Computed values

DFT (LDA) predicts that a nanosheet of orthorhombic MoSSe₃W (space group Pmn2₁, No. 31) (number of layers: 4) has a hole mass (harmonic mean over directions) of 1.031 m_e.
GLLB-SC gives monoclinic Ge₄S₂SeTe (space group Pc, No. 7) a hole mass (harmonic mean over directions) of 0.261 m_e.
GLLB-SC predicts that a sheet of HfZrTiS6 (space group R3) (1 layer) has a hole mass (harmonic mean over directions) of 0.276 m_e.
DFT (LDA) predicts that HfTeO5 (space group Pnma) (remark: doubtful) has a hole mass (harmonic mean over directions) of 1.744 m_e.
DFT-PBE predicts that Be6TeSe5 (space group Cm) has a hole mass (harmonic mean over directions) of 0.358 m_e and an energy of mixing from BeSe and BeTe in the F-43m structure of 18.37 meV/atom.
DFT-r2SCAN predicts that a nanosheet of 2H-MoTe₂ (space group P6₃/mmc, No. 194) (layer number N = 1) has a hole mass (harmonic mean over directions) of 0.637 m_e.
DFT (LDA) predicts that monoclinic AlInO₃ (space group Cm, No. 8) (remark: doubtful) has a hole mass (harmonic mean over directions) of 2.734 m_e.
rev-vdW-DF2 predicts that a nanosheet of triclinic Br₄Cd₃Cl₂ (space group P1̄, No. 2) (layer number N = 1) (remark: doubtful) has a hole mass (harmonic mean over directions) of 1.428 m_e.
PBE+rVV10L+U predicts that triclinic MoO₆W (space group P1̄, No. 2) (remark: doubtful) has a hole mass (harmonic mean over directions) of 3.972 m_e.
DFT-PBE gives NbSbO5 (space group Cmc21) (remark: doubtful) a hole mass (harmonic mean over directions) of 3.144 m_e.
DFT-PBEsol predicts that rhombohedral CdGaInO₄ (space group R3m, No. 160) has a hole mass (harmonic mean over directions) of 1.335 m_e.
DFT (LDA) gives monoclinic GeHf₂N₈Si₃ (space group Cm, No. 8) a hole mass (harmonic mean over directions) of 0.908 m_e.
DFT-r2SCAN gives Ga4AlAs5 (space group Imm2) a hole mass (harmonic mean over directions) of 0.150 m_e.
PW91 gives tetragonal O₂Si (space group I4₁/amd, No. 141) (remark: doubtful) a hole mass (harmonic mean over directions) of 2.422 m_e.
DFT-PBE predicts that monoclinic GeSSnTe (space group Cm, No. 8) has a hole mass (harmonic mean over directions) of 0.161 m_e, a shear modulus (Hill average) of 19.62 GPa, a Young's modulus (Hill average) of 47.83 GPa, a Poisson's ratio (Hill average) of 0.219 and a longitudinal speed of sound in a polycrystal of 3.179 km/s.
DFT-PBEsol gives Li2TaNbO6 (space group R-3) a hole mass (harmonic mean over directions) of 1.696 m_e, a shear modulus (Hill average) of 99.41 GPa, a Young's modulus (Hill average) of 243.9 GPa, an elastic constant C11 of 270.2 GPa and an elastic constant C12 of 51.65 GPa.
DFT (LDA) predicts that rhombohedral AlGaIn₂O₆ (space group R3, No. 146) has a hole mass (harmonic mean over directions) of 1.661 m_e.
DFT (LDA) predicts that a nanosheet of hexagonal O₂Sn (space group P6₃mc, No. 186) (number of layers: 5) has a hole mass (harmonic mean over directions) of 4.431 m_e.
DFT-PBEsol predicts that orthorhombic CrMoO₁₂W₂ (space group Pmm2, No. 25) (remark: doubtful) has a hole mass (harmonic mean over directions) of 1.601 m_e.
GLLB-SC gives Si2P2S (space group Cmc21) a hole mass (harmonic mean over directions) of 0.470 m_e.
DFT-r2SCAN gives tetragonal Ag₂AlGaTe₄ (space group I4̄, No. 82) a hole mass (harmonic mean over directions) of 0.246 m_e, a shear modulus (Hill average) of 17.91 GPa, a Young's modulus (Hill average) of 47.65 GPa, an energy of mixing from AgGaTe2 and AgAlTe2 in the I-42d structure of 1.014 meV/atom, a Poisson's ratio (Hill average) of 0.331 and a longitudinal speed of sound in a polycrystal of 3.564 km/s.
DFT-r2SCAN predicts that orthorhombic Al₂As₇B₂In₄Sb (space group Amm2, No. 38) has a hole mass (harmonic mean over directions) of 0.123 m_e and an energy of mixing from In2AlBSb4 and In2AlBAs4 in the Pmm2 structure of -8.646 meV/atom.
DFT (LDA) predicts that HfZrCl8 (space group P2) (remark: doubtful) has a hole mass (harmonic mean over directions) of 1.911 m_e.
optB88-vdW gives monoclinic O₈SiSn₃ (space group P2/m, No. 10) a hole mass (harmonic mean over directions) of 1.698 m_e.